BiCrO₃ (space group Fd-3m, no. 227) by r2SCAN+U → density 8.27 g/cm³, energy above competing phases 187 meV/atom, states at Fermi level 0.41 per eV per atom; vs measured: BiCrO3 (perovskite, C2/c): density = 8.715 g/cm³ (from unit-cell volume)
O₂Ti (space group P6₃/mmc, no. 194) by DFT-PBE → density 1.45 g/cm³, cohesive energy 6.84 eV/atom; vs measured: O2Ti (rutile, P42/mnm): density = 4.25 g/cm³ (from X-ray cell), cohesive energy = 6.63 eV per atom
F₇Li₂Rh (space group C2/c, no. 15) by DFT-r2SCAN → density 3.17 g/cm³, cohesive energy 3.69 eV/atom
scheelite CeGeO₄ by r2SCAN+U → density 6.35 g/cm³, energy above competing phases 22 meV/atom
Cs₆Te₂Tl (space group R-3m, no. 166) by DFT-PBE → density 3.74 g/cm³, energy above competing phases 36 meV/atom, cohesive energy 1.92 eV/atom, states at Fermi level 0.30 per eV per atom
LiV3O4 (space group I4/mmm) by r2SCAN+rVV10 → density 5.14 g/cm³, energy above competing phases -15 meV/atom, cohesive energy 5.95 eV/atom
GaMgRh (space group Pnma, no. 62), no spin by DFT-r2SCAN → density 6.66 g/cm³, cohesive energy 3.90 eV/atom, states at Fermi level 0.341 per eV per atom
Co₂O₆RbTe (space group R3, no. 146) by r2SCAN+rVV10 → density 4.73 g/cm³, energy above competing phases 261 meV/atom, cohesive energy 4.21 eV/atom
Cl₂MgO₂Sr₂ (space group I4/mmm, no. 139) by r2SCAN+rVV10 → density 4.06 g/cm³, energy above competing phases 23 meV/atom, cohesive energy 5.00 eV/atom
GaInLi₂Te₄ (space group I-4, no. 82) by r2SCAN+rVV10 → density 4.73 g/cm³, energy above competing phases 1 meV/atom, cohesive energy 3.10 eV/atom
IMn₂P (space group P-3m1, no. 164) by DFT-r2SCAN → density 4.84 g/cm³, energy above competing phases 25 meV/atom, cohesive energy 3.41 eV/atom
CuNbN2 (space group R-3m) by r2SCAN+rVV10 → density 6.23 g/cm³, energy above competing phases 149 meV/atom, cohesive energy 5.74 eV/atom